First-principles data

monoclinic InAu$_{6}$CuBa$_{2}$ [C2/m] by r2SCAN meta-GGA => field gradient Vzz (Ba) 2.15 ×10²¹ V/m², field gradient's asymmetry (Ba) 0.32, quadrupole coupling size (Ba) 12.3 MHz, highest NQR line (Ba) 6.24 MHz, field gradient Vzz (Cu) -3.73 ×10²¹ V/m², field gradient's asymmetry (Cu) 0.57
tetragonal Pt$_{11}$Zr$_{9}$ [I4/m] by r2SCAN meta-GGA => permittivity at 633 nm (ε1) 0.55, permittivity at 633 nm (ε2) 17
tetragonal GaBaAsF [P4/nmm] by HSE06 hybrid DFT => computed band gap 0.0 eV
monoclinic Pt$_{3}$Pd$_{4}$Mn$_{2}$ [C2/m] by r2SCAN meta-GGA => field gradient Vzz (Mn) -1.05 ×10²¹ V/m², field gradient's asymmetry (Mn) 0.94, quadrupole coupling size (Mn) 8.38 MHz, highest NQR line (Mn) 2.24 MHz
cubic GaCo$_{4}$Zr [F$\bar{4}$3m] by r2SCAN meta-GGA => density 8.35 g/cm³
monoclinic CuPt$_{3}$B [C2/m] by r2SCAN meta-GGA => states at the Fermi level per eV per atom of its element (Pt 5d) 0.34, states at the Fermi level per eV per atom of its element (Cu 3d) 0.17, states at the Fermi level per eV per atom of its element (B 2p) 0.14
beta-AuTi$_{3}$ by r2SCAN meta-GGA => log moment slope with log volume 4.95, hydrostatic bulk modulus 146 GPa
orthorhombic barium metastannate [Pnma] by r2SCAN meta-GGA => bulk modulus 62 GPa; vs experiment: BaSnO3 (Pm-3m): bulk modulus 145.87 GPa (ceramic, 298 K, 95% dense, derived from measured E and G)
MgNi2P [Cmcm] by r2SCAN meta-GGA => plasma frequency 4.44 eV, rms Fermi velocity 4.37 ×10⁵ m/s, resistivity times mean free path 12.3 ×10⁻¹⁶ Ω m², lowest plasma frequency 4.10 eV, highest plasma frequency 4.89 eV, resistivity times mean free path along best axis 10.2 ×10⁻¹⁶ Ω m²
monoclinic SnNi$_{3}$Se$_{4}$ [C2] by r2SCAN meta-GGA => mean Bader basin volume (Ni) 14.3 Å³, mean Bader basin volume (Sn) 22.4 Å³, mean Bader basin volume (Se) 26.3 Å³
tetragonal ordered MgHf$_{0.5}$Zr$_{0.5}$Rh$_{2}$ [P4/mmm] by r2SCAN meta-GGA => unscreened plasma energy of free electrons 3.25 eV, least unscreened plasma energy over polarisations 3.17 eV, lowest plasmon 13.97 eV, plasmonic quality −ε1/ε2 at 633 nm 0.47, sunlight absorbed by an opaque piece 41 %, daylight through a 10 nm film 40 %
Rb2MnS2 [Ibam] by r2SCAN+rVV10 => field gradient Vzz (Rb) -2.98 ×10²¹ V/m², field gradient's asymmetry (Rb) 0.18, quadrupole coupling size (Rb) 9.61 MHz, highest NQR line (Rb) 4.83 MHz, field gradient Vzz (Mn) -1.97 ×10²¹ V/m², field gradient's asymmetry (Mn) 0.04